Calculated properties

[r2SCAN+rVV10] Sc/Sb co-substituted rutile TiO2 (1 Sc and 1 Sb per 16 f.u., each replacing one Ti), lowest-total-energy arrangement found, relaxed lattice and positions, Fmm2 (remark: not checked against measurements; its symmetry isn't settled): largest displacement of O from its ideal site = 0.12 Å
[harmonic transition-state theory on optB88-vdW//rev-vdW-DF2] N2H4* → NH2NH* + H* step on an Ru(0001) slab with 1.9 chd per nm² already adsorbed, 1.59 nm² cell, chd: 1,3-cyclohexadiene (remark: the same calculation in rev-vdW-DF2 missed its lab check on clean surfaces' barriers): log10 of the forward rate constant in s⁻¹ (200 °C) = 7.4, log10 of the forward rate constant in s⁻¹ (300 °C) = 8.5, log10 of the forward rate constant in s⁻¹ (400 °C) = 9.3, log10 of the backward rate constant in s⁻¹ (300 °C, per site at unit coverages) = 1.7
[HSE06 (partly with r2SCAN force constants) + T-matrix and Boltzmann transport] BN in F-43m, La on B's site, charge +2, no free-carrier scattering, 1e20 defects/cm³ (remark: the same calculation in r2SCAN missed its lab check on dopants that give free carriers; the defect's scattering is probably a little low; from a small supercell, whose images affect the defect strongly): lattice thermal conductivity at 200 K = 330 W/(m K), lattice thermal conductivity at 400 K = 246 W/(m K), lattice thermal conductivity at 600 K = 222 W/(m K)
[LAK on r2SCAN geometries] amorphous In-Ga-O with In:Ga = 2:1, O atom (bonded to 3 In and 1 Ga at 1.91 to 2.52 Å), defect-free, melt-quenched sample 4 (remark: such values missed their lab check; a learned potential made the glass; the sign means little, as η is near 1): quadrupole coupling C_Q of ¹⁷O = -2.91 MHz
[HSE06] Si-I, Cl_i–Te_Si pair, lowest-energy configuration for each charge state (remark: it may have changed its form): change in formation energy at -2% biaxial strain in the (001) plane in the most favourable orientation (charge +1, Fermi level at the valence band top) = 512 meV
[r²SCAN] O vacancy near the interface of HfO2/SiO2 on the Si(001) substrate, amorphous SiO2 at its second interface with HfO2 (interface 3), 1.7 Å into the SiO2, Si coordination 2 (remark: one site in one model; a metastable level in HSE06; not converged with the cell's size; the same calculation in HSE06 missed its lab check): transition level above valence band of Si (+2/+1) = 0.61 eV
[GGA-PBEsol] bare Mo(110), band of the wag of CH2 bonded to three Mo (one mode per cell) at the reacting site after the step Me* → CH2* + H* (earlier: Me is adsorbed alone), 1.1 nm² cell (remark: not checked against measurements; the product may have lower forms): infrared intensity (per cell, field normal to the surface) = 0.0 km/mol
[HSE06] cubic Y2O3 in #206, point defect Ni_Y, charge -2, spin 1/2, on the Y site with 6 O at a mean 2.28 Å, about C1 symmetry, nucleus: O with 1 Ni at 2.06 Å and 3 Y at 2.22 to 2.29 Å, 2.06 Å from the atom with the most spin: principal ¹⁷O hyperfine value (smallest in size) = -18.8 MHz, principal ¹⁷O hyperfine value (middle in size) = -19.1 MHz, principal ¹⁷O hyperfine value (largest in size) = -31.7 MHz, core-polarization part of the isotropic ¹⁷O hyperfine coupling = 2.27 MHz
[r²SCAN] CuAu-I ordered InGaAs2 in P-4m2, Be on Ga's site next to a vacancy of As, In and Ga in alternate (001) planes (the real alloy is mostly random), charge +2, atom: As with 1 Be at 2.21 Å, 1 Ga at 2.48 Å and 2 In at 2.62 Å, 2.2 Å from the defect: Bader charge of As (ground state) = -1.05 e, change in the Bader charge of As (from the perfect crystal) = -0.36 e
[ωB97M-V/SMD//B3LYP-D4 with no outer waters] formation of [V(C2O4)(H2O)4]⁺ from [V(H2O)6]³⁺ and C2O4²⁻ in aqueous solution with release of 2 H2O, ligand, in any protonation state: oxalate (remark: this method missed its lab check; the method's mean absolute error on like measurements is 9.3 log units): log10 of the binding constant at 25 °C = 24.7, standard Gibbs energy of reaction at 25 °C = -141.3 kJ/mol
[HISS] hexagonal La2O3 in P-3m1, Ti on La's site, net spin 0 μB at charge -1 and 1 μB at charge -2 (remark: the spin is unsure; a lower electronic state was found; such values missed their lab check): vertical photoionization energy (electron release from charge -2) = 1.59 eV
[GGA-PBEsol] Ta(110)-supported Nb2 cluster, lowest-lying isomer found, unreacted with the support (remark: the same calculation in r2SCAN+rVV10 missed its lab check; the program warned about an electronic state): binding energy per atom against free atoms (positive if bound) = 6.90 eV
[HSE06 on r2SCAN geometries] amorphous InGaZnO4 of low density (4.75 g/cm³), O atom (neighbours Zn at 1.89 Å (which has 3 O), Zn at 1.96 Å (4 O), Zn at 2.00 Å (4 O), Zn at 2.04 Å (4 O); 2.74 Å from the defect) at an O vacancy (charge +2; the missing O was bonded to 1 In and 3 Zn; nearest metals Zn at 2.0 Å, Zn at 2.5 Å, In at 2.5 Å, Zn at 2.9 Å and Zn at 3.2 Å) (remark: such values missed their lab check; a learned potential made the glass): quadrupole coupling C_Q of ¹⁷O = 2.39 MHz, field-gradient asymmetry η = 0.45
[HSE06] V_O+H complex in a-SnZnO with Sn:Zn = 2:1 (remark: a learned potential made the glass; not checked against measurements; leaves out levels buried in the valence band; some of its traps are shallow in r2SCAN, and may ionise in a larger cell): standard deviation over sites of the filled Kohn-Sham defect level (charge -1) = 0.54 eV
[BEEF-vdW + harmonic transition-state theory on rescaled rev-vdW-DF2 geometries and vibrations] hydrogen outdiffusion at the titanium (0001) surface, H areal density 1.9 × 10¹⁴ cm⁻², depth 2.15–4.3 Å → 0–2.15 Å, lowest-energy subsurface site in each range, w/o tunneling (remark: the same calculation in rev-vdW-DF2 missed its lab check; magnetic, but relaxed without spin): log10 of the rate constant in s⁻¹ (200 °C) = 7.5, log10 of the rate constant in s⁻¹ (300 °C) = 8.5, log10 of the rate constant in s⁻¹ (400 °C) = 9.2
[RPBE//rev-vdW-DF2] reaction SiH3CH3* → SiH2CH3* + H* on Si-terminated tetragonal MoSi2(112) precovered with 3.6 (Cp) per nm², supercell area of 1.65 nm² (remark: the layer rearranges into a higher form than its reference, and a lower one may exist; the search may have missed a lower arrangement of the layer; the clean surface's cell may differ in width; it binds differently on the clean surface): energy of the transition state less that on the clean surface, both relative to the gas = 1.20 eV
[LC-ωPBE-D3(BJ)/SMD//B3LYP-D4] acid hydrolysis of the Si–O bond in the SiO2 cluster model Si(OH)2F-OSi(OH)3 by aqueous H3O⁺, 2 additional explicit water molecules, 1 M etchant, associative mechanism (remark: this method missed its lab check; the change with temperature is unreliable; probably too high, as the hydronium must stay beside the bond): log10 of the Eyring rate per bond in s⁻¹ (80 °C, 1 mol/L of etchant) = -1.1, log10 of the Eyring rate per bond in s⁻¹ (160 °C, 1 mol/L of etchant) = -0.5
[r²SCAN] amorphous Ga-Zn-O with Ga:Zn = 1:1, O atom (bonded to 2 Ga and 1 Zn; 3.98 Å from the defect) at an O vacancy holding one H (charge -1; as H on metal; the missing O was bonded to 1 Ga and 3 Zn; nearest metals Zn at 1.7 Å, Ga at 1.7 Å, Zn at 1.8 Å, Zn at 2.1 Å and Zn at 3.7 Å) (remark: such values missed their lab check; a learned potential made the glass; it may ionize in a larger cell; metals trap two of the electrons): quadrupole coupling C_Q of ¹⁷O = 5.34 MHz, field-gradient asymmetry η = 0.32
[LAK on r2SCAN geometries] amorphous In-Ga-O with In:Ga = 1:1, O atom (bonded to 3 In and 1 Ga; to 2 In and 1 Ga without the defect; 2.85 Å from the defect) at an O vacancy holding two H (charge +2; as one H on metal and a hydroxyl; the missing O was bonded to 3 In and 1 Ga; nearest metals In at 2.0 Å, In at 2.2 Å, Ga at 2.4 Å, In at 2.8 Å and In at 3.8 Å) (remark: such values missed their lab check; a learned potential made the glass): quadrupole coupling C_Q of ¹⁷O = 2.24 MHz
[BEEF-vdW on rev-vdW-DF2 geometries] bare RuAl(110), ordered monolayer of the amine C10H6F17N (R-NH2 → RNH2*, R = 1H,1H,2H,2H-perfluorodecyl), 3.19 molecules per nm², 2 per cell (remark: this kind of calculation missed its lab check; r2SCAN+rVV10's magnetism here may be an artefact; such changes were mostly too negative): change in work function on coating = -1.00 eV
[r2SCAN on HSE06 geometries] bixbyite In2O3 in #206, N_O–Mo_In pair, charge +1, spin 1/2, on the In site with 6 O at a mean 2.19 Å, about C1 symmetry, nucleus: In with 6 O at 2.12 to 2.27 Å, 3.4 Å from the atom with the most spin: quadrupole coupling eQVzz/h of ¹¹⁵In = 99.4 MHz, net spin on the atom (in its Voronoi cell) = 0.011 electrons
[r2SCAN on HSE06 geometries] 4H-SiC in #186, point defect Tc_Si, 4H polytype, charge 0, spin 1/2, on the quasi-cubic site of Si, about C1 symmetry, nucleus: C with 3 Si at 1.87 to 1.88 Å and 1 Tc at 2.04 Å, 2.04 Å from the atom with the most spin: net spin on the atom (in its Voronoi cell) = 0.014 electrons
[rev-vdW-DF2//r2SCAN+rVV10] AlAs(110), otherwise clean, reaction CH3* → CH2* + H* (decomposition of an adsorbed fragment; the group's H moves to a surface Al atom that is two bonds from its site, and its C atom bonds to a surface As atom that is bonded to its site) at two bonded surface atoms (Al-CH3 and As-H), cell area 1.36 nm² (remark: not checked against measurements): reaction energy = 1.22 eV
[GGA-PBEsol] hydroxylated α-cristobalite SiO2(101) (single silanols, 4.9 OH/nm²), band of the skeletal bend at CH bonded to two C and Hf (mixed with the bend of CH bonded to two C and Hf; skeletal bend at Hf bonded to five C and three O; the higher in wavenumber of 2 such; 2 modes per cell) at the reacting site before the step O-Hf(C5H5)(OH)2* + H2O → O-Hf(OH)3* + CpH (earlier: HfCp(NMe2)3 binds at O-H and loses NMe2 as HNMe2, then H2O replaces the grafted group's NMe2 with OH, releasing HNMe2 (twice)), 1.6 nm² surface cell (remark: such values missed their lab check in r2SCAN+rVV10): harmonic wavenumber (intensity-weighted mean) = 829 cm-1
[rev-vdW-DF2//r2SCAN+rVV10] fivefold site of ScF3(100), reaction Sc* + 3 F* + CH3COOH(g) → Sc vacancy + ScF2(CH3COO)(g) + HF(g) at a top Sc atom (originally bonded to 5 F), 1.62 nm² supercell (remark: r2SCAN+rVV10 missed its lab check on which materials etch; includes a rearrangement of the surface; the vacancy's form may be peculiar to r2SCAN+rVV10): overall reaction energy per atom removed = 4.63 eV
[LDA] (001) SrTiO3/SrZrO3 perovskite SL, 2 then 2 cation planes, unstressed, s.g. Pmc2₁, a ≤ b in pseudocubic axes (remark: the same calculation in r2SCAN+rVV10 missed its lab check; the cell is polar, so this may be a frozen ferroelectric's response; omits the quantum motion that keeps real SrTiO3 non-polar): soft-mode frequency along a = 154 cm-1, soft-mode frequency along b = 154 cm-1, soft-mode frequency along c = 100 cm-1, soft-mode share of the ionic permittivity along a = 0.12, soft-mode share of the ionic permittivity along b = 0.12, soft-mode share of the ionic permittivity along c = 0.13
[LAK] OsHfGe in #189 (remark: not checked against measurements; the lattice has imaginary phonons at 295 K in one or more functionals): Fermi surface area summed over both spins = 19.0 Å⁻², mean Fermi velocity = 5.75 ×10⁵ m/s, density of states at the Fermi level = 0.392 states/(eV atom)
[RPBE//rev-vdW-DF2] reaction H2O2* → 2 OH* on Ir(111) precovered with 1.9 hfac per nm², 1.61 nm² cell, hfac: hexafluoroacetylacetonate (remark: the saddle has no imaginary mode on a rigid slab; the saddle is mainly another motion than the bond's breaking; the clean surface's cell may differ in width): energy of the transition state less that on the clean surface, both relative to the gas = 0.27 eV
[LAK on r2SCAN geometries] amorphous In-Ga-Zn-O (In:Ga:Zn = 3:2:1), Zn atom (bonded to 4 O; to 5 O without the defect; 2.29 Å from the defect) at an O vacancy (charge +2; the missing O was bonded to 1 In, 1 Ga and 2 Zn; nearest metals In at 2.2 Å, Zn at 2.3 Å, Ga at 2.5 Å, Zn at 2.6 Å and In at 3.6 Å) (remark: such values missed their lab check; a learned potential made the glass; includes a lasting rearrangement of the glass): quadrupole coupling C_Q of ⁶⁷Zn = 18.5 MHz
[r2SCAN+rVV10//rev-vdW-DF2] H2 on the Si-terminated (10-12) surface of TaSi2 precovered with 9.2 Cl/nm², supercell area of 1.53 nm² (remark: may include a further rebuilding of the surface; the layer is metastable; a rough estimate, and no saddle): energy to press the molecule through the layer, relative to the gas = 0.62 eV
[HSE06] an As vacancy near the interface of pseudomorphic Al0.25Ga0.75As on GaAs(001), 7.8 Å into the Al0.25Ga0.75As from interface 2, at a site bonded to 1 Al + 3 Ga (remark: one site in one model): net spin moment (charge state -3) = 0.00 μB, shortest distance across the vacancy, Al-Ga (charge state -3) = 2.59 Å
[PBEsol ΔSCF on HSE06 geometries] a-HfO2/a-InGaZnO4 stack, O atom (bonded to 1 H at 1.00 Å and 2 Ga at 1.89 to 1.95 Å; bonded to the added H; 3.3 Å into the amorphous InGaZnO4 from the interface) at interstitial H (charge +1; 4.0 Å into the amorphous InGaZnO4 from the interface) in a stack (remark: atoms' shifts narrowly missed their lab check; one small model of the interface): core-level O 1s binding-energy shift (relative to the same atom without the defect) = 1.79 eV, initial-state part of the O 1s shift (relative to the same atom without the defect) = 1.28 eV, final-state (screening) part of the O 1s shift (relative to the same atom without the defect) = 0.51 eV